Simulation summary

[r²SCAN] indium arsenide (InAs), substitutional Ti on the In site, 1 out of 16 (remark: doubtful: the run may have ended in a false, metastable or unconverged electronic or spin state): net μ_spin per cell = 0.926 μB, largest on-site spin moment = 0.801 μB